Computed values

DFT (PBEsol) gives a Re substitutional on Nb (Re_Nb) in NbRh [P4/mmm, no. 123] (site fraction 1/16) (remark: doubtful) a substitution energy of 0.1 eV.
OFR2 gives an Ir substitutional on Ga (Ir_Ga) in GaSb-I (site fraction 1/16) (remark: doubtful: it includes the strain energy of another functional's geometry) a substitution energy of 1.8 eV.
HSE06+D3(BJ) predicts that a Te substitutional on P (Te_P) (site 2 of 2) in HgP2 [Cm, no. 8] (site fraction 1/24) has a substitution energy of 1.2 eV.
MS-PBEl gives Zn substituting for Ga in Zr5Co2Ga [I4/mcm] (1 in 4) a substitution energy of 0.9 eV.
DFT (PBEsol) gives a Ni substitutional on Cu (Ni_Cu) in CuRh2Zr [Fm-3m, no. 225] (site fraction 1/8) a substitution energy of 0.4 eV.
MACE-MPA-0 (machine-learned potential) predicts that a Si substitutional on Al (Si_Al) (12-fold site) in Al2CuIr [Cmme, no. 67] (site fraction 1/24) has a substitution energy of 0.4 eV.
DFT-LDA predicts that a Pb substitutional on In (Pb_In) in InO3Y [P63cm, no. 185] (site fraction 1/6) (remark: doubtful: it includes the strain energy of another functional's geometry) has a substitution energy of 2.4 eV.
r2SCAN meta-GGA gives a Cs substitutional on Ba (Cs_Ba) in Ag2BaInMg [I-4m2, no. 119] (site fraction 1/5) a substitution energy of 1.7 eV.
PET-OMat-S+D3(BJ) (machine-learned potential) gives S substituting for Sb (site 1 of 2) in Ga7As5Sb2 [Cm] (1 in 6) a substitution energy of -1.0 eV.
HSE06 hybrid DFT predicts that Zn substituting for In in Pd9In2Sb [P4/mmm] (1 in 8) has a substitution energy of 0.9 eV.
MACE-MPA-0 (machine-learned potential) gives a vanadium substitutional on Mo (next to 4 Mo and 4 Nb) in Mo4Nb2W [R3m, no. 160] (site fraction 1/16) a substitution energy of -0.1 eV.
r²SCAN+rVV10 gives Sb substituting for Al (next to 7 Al and 5 Mn) in γ2-Mn5Al8 [R3m] (1 in 16) (remark: doubtful: it includes the strain energy of another functional's geometry) a substitution energy of 0.9 eV.
HSE06 hybrid DFT gives a Rb substitutional on Ba (Rb_Ba) (site 1 of 2) in Ba2CuPt [R3m, no. 160] (site fraction 1/14) a substitution energy of 1.0 eV.
MS0 gives Si substituting for Ga (next to 6 Mg and 3 Sc) in MgScGa [P31m] (1 in 9) (remark: doubtful: it includes the strain energy of another functional's geometry) a substitution energy of 0.4 eV.
r2SCAN meta-GGA gives a Sn substitutional on Hf (Sn_Hf) in HfN2Ta [P-3m1, no. 164] (site fraction 1/9) (remark: doubtful) a substitution energy of 4.0 eV.
r2SCAN meta-GGA gives F substituting for O (2-fold site) in BaVO3Cl [Pnma] (1 in 24) a substitution energy of -0.6 eV.
vdW-DF2 predicts that a F substitutional on O (F_O) in OZr3 [P6322, no. 182] (site fraction 1/6) has a substitution energy of 1.8 eV.
r²SCAN+D3(BJ)-ATM gives a Br substitutional on N (Br_N) in w-AlN (site fraction 1/36) a substitution energy of 9.9 eV.
DFT (PBEsol) gives a Ba substitutional on Rb (Ba_Rb) in Br6LaRbTl2 [R3, no. 146] (site fraction 1/4) a substitution energy of 0.4 eV.
DFT (PBEsol) gives a S substitutional on F (S_F) in CaF6Rb2Zn [Fm-3m, no. 225] (site fraction 1/24) a substitution energy of 5.9 eV.
MACE-MPA-0 (machine-learned potential) gives an Al substitutional on In (Al_In) (site 2 of 2) in AgAu15In4 [P4/mmm, no. 123] (site fraction 1/8) (remark: doubtful: this method may have relaxed the cell to another structure than the given one) a substitution energy of -0.3 eV.
HSE06 hybrid DFT predicts that V substituting for Ti in a sheet of HfTiSSe3 (1 in 6) has a substitution energy of 1.3 eV.
r²SCAN+D3(BJ) predicts that a Se substitutional on As (Se_As) (site 2 of 2) in AsIn4P2Sb [Cm, no. 8] (site fraction 1/4) (remark: doubtful) has a substitution energy of 0.0 eV.
HSE06 hybrid DFT predicts that Al substituting for Ti (site 1 of 2) in Ti2VMoC4 [R3m] (1 in 8) (remark: doubtful: the cells may differ in a second way, such as a distortion that only some of them made, so their differences needn't come from the stated change) has a substitution energy of 2.6 eV.
SevenNet-l3i5 (machine-learned potential) predicts that a Ge substitutional on Si (Ge_Si) in A15 Nb3Si (site fraction 1/8) has a substitution energy of 0.3 eV.
DFT (PBEsol) predicts that a Ge substitutional on Ga (Ge_Ga) (site 2 of 2) in Al2GaP3 [P3m1, no. 156] (site fraction 1/8) has a substitution energy of 1.4 eV.
r²SCAN+rVV10 predicts that Cu substituting for Ni (6-fold site) in BaCaNi4Ge2 [P-6m2] (1 in 16) (remark: doubtful: it includes the strain energy of another functional's geometry) has a substitution energy of 0.2 eV.
r2SCAN meta-GGA predicts that Cu substituting for Mo (12-fold site) in Mo3B2 [P4/mbm] (1 in 18) (remark: doubtful) has a substitution energy of 0.2 eV.
vdW-DF3-opt2 gives a Cu substitutional on Ag (Cu_Ag) in AgGa2Se4 [P-42m, no. 111] (site fraction 1/4) (remark: doubtful: it includes the strain energy of another functional's geometry) a substitution energy of -0.3 eV.
r2SCAN meta-GGA predicts that a Fe substitutional on Pd (Fe_Pd) (site 1 of 5) in AgNbPd14 [P4/mmm, no. 123] (site fraction 1/28) has a substitution energy of -0.6 eV.
r²SCAN+D3(BJ) gives Mg substituting for S (site 1 of 2) in S [P32] (1 in 27) a substitution energy of -1.3 eV.
DFT (PBEsol) predicts that Fe substituting for Ni (site 1 of 5) in MoMnNi14 [P4/mmm] (1 in 28) has a substitution energy of -0.3 eV.